First-principles data

| formula | space group | method | E<sub>f</sub> [eV/atom] |
|---|---|---|---|
| orthorhombic BaYNaSe<sub>3</sub> | #63 | MACE-MPA-0 (machine-learned potential) | -1.7 |
| rhombohedral KScBi<sub>2</sub>O<sub>6</sub> | #146 | DFT (PBEsol) | -1.8 |